crystal & space group & case & theory & remark & result \\
\hline
cubic Li$_{2}$S & - & biaxially strained by -2% in the (001) plane & MS2 & - & elastic strain energy 4.600 meV atom⁻¹; half-trace of the in-plane stress tensor (compression negative) -2.178 GPa \\
C & - & 2D form & DFT (PBEsol) & - & a-axis length 2.461 Å; average nearest-neighbor distance ⟨d$_{NN}$⟩ 1.421 Å; distance between the outermost atomic planes 0.000 Å \\
HfTiC$_{2}$O$_{8}$ & I-4m2 & at p = 1.5 GPa & vdW-DF-cx & - & cell volume per atom 8.8 Å^3/atom \\
TlCuSnN$_{2}$ & P-4m2 & - & PET-OMat-S (machine-learned potential) & - & cell volume per atom 19.2 Å^3/atom \\
WMoN$_{2}$ & P6$_{3}$/mmc & - & DFT (PBE) & - & heat of formation -0.27 eV/atom \\
Sr$_{2}$TiTaO$_{6}$ & P4/mmm & [110], [001] shear strain component = +4.5% & SCAN & - & calculated electronic band gap 0.00 eV \\
HfZr2TiO8 & P-42m & at 7.5 GPa & PET-OMAD-S (machine-learned potential) & - & cell volume per atom 10.3 Å^3/atom \\
rutile GeO$_{2}$ & - & +2% biaxial strain parallel to (100), zero out-of-plane strain & r2SCAN meta-GGA & - & electron effective mass m* 0.23 m0 \\
Ni$_{2}$GeSi & P4/mmm & - & r2SCAN meta-GGA & doubtful: it includes the strain energy of another functional's geometry & heat of formation -0.13 eV/atom \\
NbMoS$_{2}$Se$_{2}$ & P3m1 & biaxially strained by +1.6% in the (0001) plane & DFT (PBEsol) & - & calculated electronic band gap 0.00 eV \\
P$_{4}$O$_{3}$S$_{3}$ & C2 & - & r²SCAN+D3(BJ)-ATM & - & heat of formation -0.83 eV/atom \\
Ni$_{3}$Ag$_{3}$Sn$_{2}$ & P4mm & - & DFT (PBEsol) & - & a-axis length 4.015 Å; c-axis lattice parameter 7.555 Å; crystal density 10.05 g/cm³; average nearest-neighbor distance ⟨d$_{NN}$⟩ 2.646 Å; shortest Ni nearest-neighbour distance 2.540 Å; first-shell Ni bond distance (max.) 3.201 Å \\